First-principles data

| Crystal | Case | Method | Remark | ΔE_ads for the molecularly adsorbed state (negative = stable) [eV] |
|---|---|---|---|---|
| amorphous SiO₂ surface bearing 4.1 OH groups per nm² | bis(hexafluoroacetylacetonato)copper adsorbed, 2.90 nm² cell | ωB97M-V//r2SCAN+rVV10 | not checked against measurements; one patch of a glass that a learned potential made; the slab has a lower form | -1.44 |
| amorphous HfO2 with 6.7 OH per nm² | SiCl4 adsorbed, 1.19 nm² cell | r2SCAN+rVV10 | not checked against measurements; one patch of a glass that a learned potential made | -1.48 |
| bare (100) face of TiN | MoCl5 adsorbed on a full inhibitor layer of acetone (bound by acetone → C3H5O* + ½ H2; 3.4 per nm²), 1.78 nm² cell | rev-vdW-DF2//r2SCAN+rVV10 | not checked against measurements | -2.08 |
| clean Cu(111) surface | tris(tert-butoxy)(hydroxy)silane adsorbed on a full inhibitor layer of butanethiol (bound by BuSH → C4H9S* + ½ H2; 6.1 per nm²), less one molecule per cell,, 1.48 nm² cell | rev-vdW-DF2//r2SCAN+rVV10 | not checked against measurements | -0.56 |